1. amorphous Al2O3 with 7.2×10¹⁴ OH/cm², inhibitor layer of acetic acid (bound by AcOH + OH* → C2H3O2* + H2O), simulation cell cross-section 1.11 nm²: rev-vdW-DF2//r²SCAN+rVV10 (remark: r2SCAN+rVV10 missed its lab check on layers' densities and losses; one patch of a glass that a learned potential made; the full layer is unfavourable at 200 °C and 100 Pa; the slab has a lower form) saturation coverage (until sites run out or further molecules gain over 1.1 eV less than the first) 5.4 molecules per nm²
2. clean (0001) surface of ruthenium, inhibitor layer of pentanenitrile (bound by BuCN → C5H8N* + ½ H2), simulation cell cross-section 1.57 nm²: rev-vdW-DF2//r²SCAN+rVV10 (remark: r2SCAN+rVV10 missed its lab check on layers' densities and losses) saturation coverage (until sites run out or further molecules gain over 1.4 eV less than the first) 2.5 molecules per nm²
3. clean TiN(100), inhibitor layer of benzotriazole (bound by benzotriazole → C6H4N3* + ½ H2), simulation cell cross-section 1.78 nm²: rev-vdW-DF2//r²SCAN+rVV10 (remark: r2SCAN+rVV10 missed its lab check on layers' densities and losses; its electronic state is in doubt) saturation coverage (until sites run out or further molecules gain over 1.3 eV less than the first) 4.5 molecules per nm²
4. amorphous MoO3 slab with a surface OH density of 4.1 per nm², modeling the native oxide on molybdenum, inhibitor layer of butanal (bound by butanal → C4H8O*), simulation cell cross-section 1.46 nm²: ωB97M-V//r²SCAN+rVV10 (remark: r2SCAN+rVV10 missed its lab check on layers' densities and losses; one patch of a glass that a learned potential made; some protons have moved; this layer may not form) saturation coverage (until sites run out or further molecules gain over 0.5 eV less than the first) 4.8 molecules per nm²
5. clean (110) surface of copper, inhibitor layer of aniline (bound by aniline → C6H6N* + ½ H2), simulation cell cross-section 1.08 nm²: r²SCAN+rVV10 (remark: this method missed its lab check on layers' densities and losses) saturation coverage (until sites run out or further molecules gain over 0.9 eV less than the first) 3.7 molecules per nm²
6. amorphous Si3N4 surface with 4.3 NH2 nm⁻² and 4.3 NH nm⁻², inhibitor layer of phenol (bound by phenol → C6H5O* + H*, opening a bond of the surface), simulation cell cross-section 1.16 nm²: ωB97M-V//r²SCAN+rVV10 (remark: r2SCAN+rVV10 missed its lab check on layers' densities and losses; one patch of a glass that a learned potential made; sensitive to the site; the slab has a lower form) saturation coverage (until sites run out or further molecules gain over 0.6 eV less than the first) 1.7 molecules per nm²
7. amorphous SiO2 with 4.1 OH per nm², inhibitor layer of bis(dimethylamino)dimethylsilane (bound by SiMe2(NMe2)2 + H* → SiC4H12N* + C2H7N), 1.45 nm² cell: ωB97M-V//r²SCAN+rVV10 (remark: r2SCAN+rVV10 missed its lab check on layers' densities and losses; one patch of a glass that a learned potential made; the slab has a lower form) saturation coverage (until sites run out or further molecules gain over 0.7 eV less than the first) 2.1 molecules per nm²
8. clean (110) surface of tungsten, inhibitor layer of phenylphosphonic acid (bound by PhPO3H2 → PC6H6O3* + ½ H2), simulation cell cross-section 1.48 nm²: r²SCAN+rVV10 (remark: this method missed its lab check on layers' densities and losses) saturation coverage (until sites run out or further molecules gain over 2.0 eV less than the first) 2.0 molecules per nm²
9. hydroxylated hexagonal La2O3(0001), with 10.0 OH per nm², inhibitor layer of butanethiol (bound by BuSH + OH* → C4H9S* + H2O), 1.20 nm² cell: rev-vdW-DF2//r²SCAN+rVV10 (remark: r2SCAN+rVV10 missed its lab check on layers' densities and losses; the slab has a lower form) saturation coverage (until sites run out or further molecules gain over 1.0 eV less than the first) 5.8 molecules per nm²
10. clean (110) surface of molybdenum, inhibitor layer of phenylphosphonic acid (bound by PhPO3H2 → PC6H6O3* + ½ H2), simulation cell cross-section 1.54 nm²: RPBE//r²SCAN+rVV10 (remark: r2SCAN+rVV10 missed its lab check on layers' densities and losses) saturation coverage (until sites run out or further molecules gain over 2.0 eV less than the first) 2.0 molecules per nm²
11. clean (010) surface of orthorhombic NiSi (Pnma, b < a and b < c), inhibitor layer of butanethiol (bound by BuSH → C4H9S* + H*), simulation cell cross-section 1.13 nm²: r²SCAN+rVV10 (remark: this method missed its lab check on layers' densities and losses; the slab has a lower form) saturation coverage (until sites run out or further molecules gain over 1.6 eV less than the first) 4.4 molecules per nm²
12. amorphous HfO2 with 6.7 OH per nm², inhibitor layer of imidazole (bound by imidazole + OH* → C3H3N2* + H2O), 1.19 nm² cell: r²SCAN+rVV10 (remark: this method missed its lab check on layers' densities and losses; one patch of a glass that a learned potential made; the full layer is unfavourable at 200 °C and 100 Pa) saturation coverage (until sites run out or further molecules gain over 0.5 eV less than the first) 3.3 molecules per nm²
13. bare TiSi2(001) in the C54 phase, inhibitor layer of butylphosphonic acid (bound by BuPO3H2 → PC4H10O3* + H*), simulation cell cross-section 1.57 nm²: r²SCAN+rVV10 (remark: this method missed its lab check on layers' densities and losses; sensitive to the site; the slab has a lower form) saturation coverage (until sites run out or further molecules gain over 1.7 eV less than the first) 3.8 molecules per nm²
14. unpassivated (111)-oriented CoSi2 with a terminal Si-Co-Si trilayer, inhibitor layer of butanethiol (bound by BuSH → C4H9S* + H*), simulation cell cross-section 1.10 nm²: r²SCAN+rVV10 (remark: this method missed its lab check on layers' densities and losses) saturation coverage (until sites run out or further molecules gain over 1.1 eV less than the first) 3.6 molecules per nm²